## non-crystalline InGaZnO₄ formed by cooling at 3 kelvin per picosecond, O atom (bonded to 1 Ga and 2 Zn at 1.80 to 1.95 Å), quenched, defect-free, sample ID 1
r2SCAN results
remark: such values missed their lab check; a learned potential made the glass
¹⁷O C_Q: 2.78 MHz
asymmetry parameter of the nuclear quadrupole interaction: 0.08